1. LiNbO3-type lithium tantalate, Cu substitutional on Li (CuLi), 1 out of 14: r²SCAN length of lattice vector a 5.145 Å, length of lattice vector c 13.82 Å, avg. dopant–NN distance (6 neighbors) 2.396 Å, relative change in volume per atom 0.456 %
2. 24R-silicon carbide, Se substitutional on C (SeC) (site 7 of 8), Se doping level: 3.12%: r²SCAN length of lattice vector a 3.100 Å, length of lattice vector c 60.92 Å, avg. dopant–NN distance (4 neighbors) 2.310 Å, relative change in volume per atom 2.240 %
3. orthorhombic MgSc2SnN4 [Pmm2], Cd substitutional on Sc (CdSc) (site 1 of 2), 1 out of 8: r²SCAN length of lattice vector a 3.646 Å, b-axis lattice constant 4.530 Å, length of lattice vector c 6.500 Å, avg. dopant–NN distance (5 neighbors) 2.278 Å, relative change in volume per atom 0.946 %
4. trigonal AuCuInSn3 [P3m1]: r²SCAN length of lattice vector a 4.391 Å, length of lattice vector c 16.82 Å
5. bct indium: r²SCAN (remark: doubtful: the k-mesh, or the interpolation on it, may be too coarse) length of lattice vector a 12.85 Å, length of lattice vector c 10.18 Å [experiment: a = 3.25, c = 4.95 Å (tetragonal, 298 K)]
6. cubic Mn2CoGa [F-43m], Ge substitutional on Co (GeCo), 1 out of 8: r²SCAN length of lattice vector a 5.989 Å, avg. dopant–NN distance (8 neighbors) 2.703 Å, relative change in volume per atom 5.014 %
7. chalcopyrite copper aluminum diselenide [I-42d], Ag substitutional on Cu (AgCu), Ag doping level: 25%: HSE length of lattice vector a 5.720 Å, length of lattice vector c 11.07 Å, avg. dopant–NN distance (4 neighbors) 2.612 Å, relative change in volume per atom 3.184 %
8. YSc3In2N6 [P2/m], C substituting for N (next to 4 In and 2 Sc), 1 in 12: r²SCAN length of lattice vector a 5.732 Å, b-axis lattice constant 3.273 Å, length of lattice vector c 8.028 Å, avg. dopant–NN distance (6 neighbors) 2.341 Å, relative change in volume per atom 1.060 %